Q: What does PBE+D3(BJ) give for HfSSe (space group C2/m)?
A: The average distance from S to its 3 nearest neighbors is 2.536 angstrom and the average distance from Se to its 3 nearest neighbors is 2.674 angstrom.

Task: estimate the r²SCAN+D3(BJ) result for Hf3ZrTe4SSe3 (space group Cm).
Answer: average distance from S to its 3 nearest neighbors 2.563 angstrom and average distance from Te to its 3 nearest neighbors 2.877 angstrom

Task: estimate the r²SCAN+D3(BJ) result for HfPt$_{2}$S$_{5}$Te (space group Cm).
Answer: average distance from S to its 3 nearest neighbors 2.435 angstrom

Task: estimate the r²SCAN result for ordered Hf$_{0.25}$Zr$_{0.75}$SeS (space group C2).
Answer: average distance from S to its 3 nearest neighbors 2.577 angstrom and average distance from Se to its 3 nearest neighbors 2.638 angstrom

Q: What does GGA-PBE give for OSSn (space group Pna2$_{1}$)?
A: The average distance from S to its 3 nearest neighbors is 2.557 angstrom.

Q: What does PBE+D3(BJ) give for ordered BiSbSe$_{0.75}$S$_{0.75}$Te$_{1.5}$ (space group Pm)?
A: The average distance from S to its 3 nearest neighbors is 2.890 angstrom and the average distance from Se to its 3 nearest neighbors is 2.949 angstrom.

Q: What does PBE+D3(BJ) give for ordered W$_{0.25}$Mo$_{0.75}$S$_{2}$ (space group Pm)?
A: The average distance from S to its 3 nearest neighbors is 2.429 angstrom.

Task: estimate the PBE+D3(BJ) result for Bi$_{3}$S$_{2}$SbSeTe$_{3}$ (space group Cm).
Answer: average distance from S to its 3 nearest neighbors 2.752 angstrom and average distance from Se to its 3 nearest neighbors 2.863 angstrom

Q: What does GGA-PBEsol give for S$_{5}$Te$_{3}$VZr (space group P1)?
A: The average distance from S to its 3 nearest neighbors is 2.509 angstrom.

Q: What does r²SCAN+D3(BJ) give for ordered W$_{0.5}$Mo$_{0.5}$Te$_{0.75}$S$_{0.25}$Se (space group Pm)?
A: The average distance from S to its 3 nearest neighbors is 2.419 angstrom and the average distance from Te to its 3 nearest neighbors is 2.712 angstrom.